crystal & symmetry & functional & electron occupation of the 4d subshell per niobium atom & centroid of the occupied Nb 4d PDOS (E$_{F}$ = 0) [eV] & electron occupation of the 3d subshell per vanadium atom & centroid of the occupied V 3d PDOS (E$_{F}$ = 0) [eV] & electron occupation of the 4d subshell per molybdenum atom & centroid of the occupied Mo 4d PDOS (E$_{F}$ = 0) [eV] \\
\hline
NbV2Mo6 & P-1 & r2SCAN meta-GGA & 4.3 & -2.21 & 3.9 & -1.51 & 5.2 & -2.59 \\